Computed values

LAK gives AuAlSe2 (P-3m1) a calculated band gap of 0.3 eV.

DFT (PBEsol) gives Cd3ZnS4 (P-43m) (on the lattice of Cd3ZnSe4) a bulk modulus of 33 GPa.